Computed values

| Formula | Symmetry | Case | Method | Net spin on the atom (in its Voronoi cell) [electrons] | Net s spin on the atom (in its PAW sphere) [electrons] | Net p spin on the atom (in its PAW sphere) [electrons] |
|---|---|---|---|---|---|---|
| HfO<sub>4</sub>Si | I4<sub>1</sub>/amd, tetragonal | Ti atom occupying a Hf lattice site adjacent to a F atom occupying an O lattice site, charge -1, spin 1, about Cs symmetry, nucleus: F with 1 Si at 1.65 Å and 1 Hf at 2.24 Å, part of the defect, 2.75 Å from the atom with the most spin | HSE06 | 0.034 | 0.003 | 0.006 |